Simulation summary

PET-OMat-S (machine-learned potential) predicts that Heusler AlCu2Ti has a lowest ω_opt(Γ) (< 0 if imaginary) of 140.7 cm^-1.